amorphous B57Si24N13H6 at 2.046 g/cm³ was studied in r2SCAN+rVV10 (remark: a learned potential made the glass), where its elastic modulus equals 142 GPa, its mean coordination equals 4.68, its average bond distance equals 1.860 angstrom, its ΔEf equals -0.0267 eV/atom and its scalar pressure equals -2.0 GPa. amorphous Al76Zr18Si6 oxide was studied in r2SCAN with HSE06's shift (remark: a learned potential made the glass), where its theoretical Tauc gap energy ET equals 5.68 eV and its RI at 633 nm equals 1.783. Within r2SCAN+rVV10, non-crystalline ZnO-Ga₂O₃ (molar ratio 68.4:31.6) (remark: a learned potential made the glass) is found to have a density of 5.257 g/cm^3, an elastic modulus of 92.8 GPa, a mean coordination of the cations of 4.28, an average bond distance of 1.928 angstrom and a ΔEf of -1.79 eV/atom. non-crystalline Bi₂O₃-TiO₂-PbO (molar ratio 53.8:30.8:15.4) was studied in r2SCAN+rVV10 (remark: a learned potential made the glass), where its density equals 7.894 g/cm^3, its elastic modulus equals 50.2 GPa, its mean coordination of the cations equals 5.13, its average bond distance equals 2.232 angstrom and its ΔEf equals -1.77 eV/atom. Within r2SCAN, amorphous silicon lanthanum oxynitride (Si0.78La0.22O1.046N0.563) (remark: a learned potential made the glass) is found to have a zero-frequency dielectric constant of 10.2. non-crystalline Al₂O₃-Y₂O₃-SiO₂-Sc₂O₃ (molar ratio 34.2:21.9:31.2:12.7) was studied in HSE06 (remark: a learned potential made the glass), where its theoretical bandgap with tail states equals 5.45 eV. Within r2SCAN with HSE06's shift, amorphous Hf50Lu38Al12 oxynitride with 50% N (remark: a learned potential made the glass) is found to have a theoretical Tauc gap energy ET of 3.23 eV and a RI at 633 nm of 2.358. Within r2SCAN, non-crystalline B₅C₉₀Si₅ (density 3.424 g/cm³) (remark: a learned potential made the glass) is found to have a zero-frequency dielectric constant of 10.8. Within r2SCAN with HSE06's shift, amorphous Ga30Ge20Se50 (remark: a learned potential made the glass; this method failed a lab check: Tauc gap, between like materials) is found to have a theoretical Tauc gap energy ET of 1.11 eV. Within r2SCAN, amorphous silicon strontium oxynitride (Si0.9Sr0.1O1.734N0.111) (remark: a learned potential made the glass) is found to have a zero-frequency dielectric constant of 5.23. Within r2SCAN, a-Co₈₆Hf₁₄ (remark: a learned potential made the glass) is found to have a density of 10.27 g/cm^3, a mean coordination of 12.6, an average bond distance of 2.596 angstrom and a ΔEf of -0.0258 eV/atom. non-crystalline Hf₀.₅Mg₀.₂₆Al₀.₂₄O₀.₆₅N₀.₆₅ was studied in r2SCAN+rVV10 (remark: a learned potential made the glass), where its density equals 7.081 g/cm^3, its elastic modulus equals 157 GPa, its mean coordination of the cations equals 5.08, its average bond distance equals 2.066 angstrom and its ΔEf equals -2.40 eV/atom. non-crystalline Se₈₄Ge₁₆ was studied in r2SCAN with HSE06's shift (remark: a learned potential made the glass), where its RI at 1550 nm equals 2.533. non-crystalline As₄₁Te₃₂Ge₂₇ was studied in r2SCAN (remark: a learned potential made the glass), where its zero-frequency dielectric constant equals 20.7. non-crystalline Sb₄₅Te₂₆Si₂₄Se₅ was studied in r2SCAN with HSE06's shift (remark: a learned potential made the glass), where its RI at 1550 nm equals 4.757. Within r2SCAN with HSE06's shift, non-crystalline Si₀.₅₅Al₀.₄₅O₀.₇₄N₀.₆₉ (remark: a learned potential made the glass) is found to have a theoretical Tauc gap energy ET of 5.07 eV and a RI at 633 nm of 1.828.